crystal; symmetry; system; theory; remark; result
clean amorphous InGaZnO4; -; "N atom (in C2H6N; bonded to 2 C, and to Ga of the surface) of the adsorbed product of the step Ta(NMe2)5 → Ta(NMe2)4* + NMe2*, coverage 0.86 per nm²"; r2SCAN on r2SCAN+rVV10 geometries; "one small patch, and a learned potential made the glass; the product may have lower forms"; "Bader atomic charge q(N) in the electronic ground state -1.24 e; q_Bader(N) with the core hole (hole charge included) -1.17 e; increase in the adsorbate's Bader electron population with the core hole (an overestimate of the charge transfer) 0.27"
hexagonal BN; -; v_N, at the measured lattice, charge -1, atom: N with 3 B at 1.43 to 1.48 Å, 2.5 Å from the defect; r2SCAN meta-GGA; the vacancy's electrons may be shared out unevenly; "ground-state q_Bader(N) -2.23 e; N Bader charge variation ΔQ with respect to the perfect lattice -0.01 e"
Rh(111) (clean surface); -; "N atom (bonded to 2 C and Ta; one of 2 alike) of intact adsorbed Ta(NMe2)5, coverage 1.01 per nm²"; r2SCAN on r2SCAN+rVV10 geometries; "at best metastable, as a reacted form is lower; the hole is probably overscreened in this small cell; a charge-transfer final state, so the main line may lie higher"; "q_Bader(N) with the core hole (hole charge included) -1.17 e; increase in the adsorbate's Bader electron population with the core hole (an overestimate of the charge transfer) 0.82"
clean AlN(10-10) surface; -; "N atom (bonded to 2 H and C, and to Al of the surface; donating an H bond to N) of intact adsorbed aniline, coverage 1.08 per nm²"; r2SCAN on r2SCAN+rVV10 geometries; -; "Bader atomic charge q(N) in the electronic ground state -1.43 e; q_Bader(N) with the core hole (hole charge included) -1.33 e; increase in the adsorbate's Bader electron population with the core hole (an overestimate of the charge transfer) 0.19"
NH2- and NH-covered beta-phase Si3N4(0001) (6.0 and 6.0 per nm², respectively); -; "surface N atom (bonded to 2 H and Si, and to Hf of the adsorbate; donating an H bond to N; 0.1 Å below the adsorbate-free surface's top heavy atom; one of 3 alike) beside the adsorbed product of the step Hf-N-H* + SiH2Cl2 → Hf-N-SiH2Cl* + HCl (earlier: HfCl4 binds at N-H and loses Cl as HCl, then NH3 replaces the grafted group's Cl with NH2, releasing HCl (three times)), coverage 0.67 per nm²"; r2SCAN on r2SCAN+rVV10 geometries; the product may have lower forms; "Bader atomic charge q(N) in the electronic ground state -1.62 e; q_Bader(N) with the core hole (hole charge included) -1.46 e; full span of initial-state N 1s XPS shifts within the set of like atoms (highest − lowest) 0.33 eV"
monoclinic ZrO2(010) between TiN(001) electrodes; -; "N atom (bonded to 5 Ti at 2.06 to 2.15 Å; in the electrode's outer plane) in a stack"; r2SCAN meta-GGA; "one small model of the interface; the stack has a lower, rebuilt form; the stack's own moments are left out"; net atomic charge of N from Bader analysis of the ground state -1.71 e
clean TiN(100) surface; -; N atom (bonded to N and 5 Ti of the surface) of adsorbed atomic N, coverage 0.86 per nm²; r2SCAN on r2SCAN+rVV10 geometries; a bond of the surface opens; "Bader atomic charge q(N) in the electronic ground state -1.22 e; q_Bader(N) with the core hole (hole charge included) -1.12 e; increase in the adsorbate's Bader electron population with the core hole (an overestimate of the charge transfer) 0.91"
amorphous Al2O3 between TaN(001) electrodes with 4.8 more O per nm²; -; "N atom (bonded to 5 Ta at 2.06 to 2.26 Å; in the electrode's outer plane) in a stack"; r2SCAN meta-GGA; "one small model of the interface; the stack has a lower, rebuilt form"; net atomic charge of N from Bader analysis of the ground state -1.76 e
H-covered Si(100)-p(2×1) with all dimers doubly occupied (one H per dimer Si); -; "N atom (in C4H13N2Si; bonded to 2 C and Si; one of 2 alike) of the adsorbed product of the step Si-H* + SiH(NMe2)3 → Si-SiH(NMe2)2* + HNMe2, coverage 0.85 per nm²"; r2SCAN on r2SCAN+rVV10 geometries; the product may have lower forms; "Bader atomic charge q(N) in the electronic ground state -1.56 e; q_Bader(N) with the core hole (hole charge included) -1.35 e; increase in the adsorbate's Bader electron population with the core hole (an overestimate of the charge transfer) 0.52"
hydroxylated hexagonal La2O3(0001) surface at a coverage of 10.0 OH nm⁻²; -; "N atom (in C4H12HfN2; bonded to 2 C and Hf; one of 2 alike) of the adsorbed product of the step O-H* + O-Hf(NMe2)3* → (O)2Hf(NMe2)2* + HNMe2 (earlier: Hf(NMe2)4 binds at O-H and loses NMe2 as HNMe2), coverage 0.83 per nm²"; r2SCAN on r2SCAN+rVV10 geometries; "one of several forms of this termination; the surface is metastable, as it has a lower form; the product may have lower forms; a little less sure, as it converged slowly"; "q_Bader(N) with the core hole (hole charge included) -1.21 e; increase in the adsorbate's Bader electron population with the core hole (an overestimate of the charge transfer) 0.20"
Ru(0001) (clean surface); -; "N atom (in C10H24N3W; bonded to 2 C and W) of reacted W(NtBu)2(NMe2)2 (split into C10H24N3W (on Ru) and C2H6N (on Ru)), coverage 0.63 per nm²"; r2SCAN on r2SCAN+rVV10 geometries; other products may be lower; "Bader atomic charge q(N) in the electronic ground state -1.24 e; q_Bader(N) with the core hole (hole charge included) -1.19 e; increase in the adsorbate's Bader electron population with the core hole (an overestimate of the charge transfer) 0.76"
bare Ir(111); -; "N atom (in FN; bonded to F, and to Ir of the surface) of reacted NF3 (split into FN (on Ir) and 2 × F (on Ir)), coverage 0.98 per nm²"; r2SCAN on r2SCAN+rVV10 geometries; other products may be lower; "Bader atomic charge q(N) in the electronic ground state 0.04 e; q_Bader(N) with the core hole (hole charge included) -0.24 e; increase in the adsorbate's Bader electron population with the core hole (an overestimate of the charge transfer) 1.12"
2H-WSe2; -; v_Se-N_Se associate, 2H polytype, at the measured lattice, charge +1, atom: N with 3 W at 1.95 Å, part of the defect; r2SCAN meta-GGA; -; ground-state q_Bader(N) -1.39 e
sinoite (Si2N2O); -; v_O, charge 0, atom: N with 3 Si at 1.73 to 1.76 Å, 2.5 Å from the defect; r2SCAN meta-GGA; the vacancy's electrons may be shared out unevenly; "ground-state q_Bader(N) -2.30 e; N Bader charge variation ΔQ with respect to the perfect lattice 0.01 e"
Cu(111) (clean surface); -; N atom (bonded to N and 2 C, and to Cu of the surface) of intact adsorbed Me2NNH2, coverage 1.14 per nm²; r2SCAN on r2SCAN+rVV10 geometries; the hole is probably overscreened in this small cell; "q_Bader(N) with the core hole (hole charge included) -0.85 e; increase in the adsorbate's Bader electron population with the core hole (an overestimate of the charge transfer) 0.45"
hydroxylated α-cristobalite SiO2(101) (single silanols, 4.9 OH/nm²); -; "N atom (in a molecule with no bond to the surface; bonded to 2 C and Si; accepting an H bond from O; one of 2 alike) of intact adsorbed SiH2(NEt2)2, coverage 0.61 per nm²"; r2SCAN on r2SCAN+rVV10 geometries; -; "Bader atomic charge q(N) in the electronic ground state -1.55 e; q_Bader(N) with the core hole (hole charge included) -1.34 e; increase in the adsorbate's Bader electron population with the core hole (an overestimate of the charge transfer) 0.09"
gaseous tetrakis(ethylmethylamido)tin (Sn(NEtMe)4); -; "N atom (bonded to 2 C and Sn; one of 4 alike), isolated molecule"; r2SCAN on r2SCAN+rVV10 geometries; -; "Bader atomic charge q(N) in the electronic ground state -1.30 e; q_Bader(N) with the core hole (hole charge included) -1.19 e; full span of initial-state N 1s XPS shifts within the set of like atoms (highest − lowest) 0.15 eV"
hydroxylated monoclinic ZrO2(-111), with 4.5 bridging OH per nm²; -; "N atom (in C6H18N3Zr; bonded to 2 C and Zr) of the adsorbed product of the step O-H* + Zr(NMe2)4 → O-Zr(NMe2)3* + HNMe2, coverage 0.75 per nm²"; r2SCAN on r2SCAN+rVV10 geometries; the product may have lower forms; "Bader atomic charge q(N) in the electronic ground state -1.31 e; q_Bader(N) with the core hole (hole charge included) -1.21 e; increase in the adsorbate's Bader electron population with the core hole (an overestimate of the charge transfer) 0.22"
hydroxylated anatase TiO2(001), with 4.7 terminal OH per nm²; -; "N atom (in C4H12N2Ti; bonded to 2 C and Ti) of the adsorbed product of the step O-H* + O-Ti(NMe2)3* → (O)2Ti(NMe2)2* + HNMe2 (earlier: Ti(NMe2)4 binds at O-H and loses NMe2 as HNMe2), coverage 0.78 per nm²"; r2SCAN on r2SCAN+rVV10 geometries; "the real surface's full reconstruction is left out; the product may have lower forms"; "Bader atomic charge q(N) in the electronic ground state -1.19 e; q_Bader(N) with the core hole (hole charge included) -1.18 e; increase in the adsorbate's Bader electron population with the core hole (an overestimate of the charge transfer) 0.31"
a-Al2O3 with OH coverage of 7.2 nm⁻²; -; N atom (bonded to H and 2 C, and to Al of the surface) of intact adsorbed HNEt2, coverage 0.90 per nm²; r2SCAN on r2SCAN+rVV10 geometries; "one small patch, and a learned potential made the glass; the surface is metastable, as it has a lower form"; "Bader atomic charge q(N) in the electronic ground state -1.25 e; q_Bader(N) with the core hole (hole charge included) -1.23 e; increase in the adsorbate's Bader electron population with the core hole (an overestimate of the charge transfer) 0.11"
amorphous HfO2 between TiN(001) electrodes with 5.2 more O per nm²; -; "N atom (bonded to 1 C at 1.37 Å, 2 Ti at 2.00 to 2.14 Å and 1 Hf at 2.44 Å; bonded to the added C; 1.2 Å outside the electrode's outer plane) at C on O's site (in the electrode's outer plane) in a stack"; r2SCAN meta-GGA; "one small model of the interface; the stack has a lower, rebuilt form; includes a wider rearrangement of the stack; atoms move off their sites"; net atomic charge of N from Bader analysis of the ground state -1.31 e
wurtzite GaN; P6_3mc; N_i-Sn_Ga associate, charge 0, atom: N with 1 N at 1.57 Å, 2 Ga at 1.83 to 2.00 Å and 1 Sn at 2.08 Å, part of the defect; r2SCAN meta-GGA; -; "ground-state q_Bader(N) -1.19 e; N Bader charge variation ΔQ with respect to the perfect lattice 0.42 e"
pristine CoSi2(111) terminated by a complete Si–Co–Si triple layer; -; N atom (bonded to 2 H and C, and to Si of the surface) of intact adsorbed tBuNH2, coverage 0.91 per nm²; r2SCAN on r2SCAN+rVV10 geometries; -; "Bader atomic charge q(N) in the electronic ground state -1.37 e; q_Bader(N) with the core hole (hole charge included) -1.36 e; increase in the adsorbate's Bader electron population with the core hole (an overestimate of the charge transfer) 0.36"
Mo(110), with half a layer of O in threefold hollows (2×1); -; "N atom (in C9H17N2Zr; bonded to 2 C and Zr) of reacted ZrCp(NMe2)3 (split into C9H17N2Zr (on Mo and O) and C2H6N (on Mo)), coverage 0.89 per nm²"; r2SCAN on r2SCAN+rVV10 geometries; other products may be lower; "Bader atomic charge q(N) in the electronic ground state -1.24 e; q_Bader(N) with the core hole (hole charge included) -1.19 e; increase in the adsorbate's Bader electron population with the core hole (an overestimate of the charge transfer) 0.61"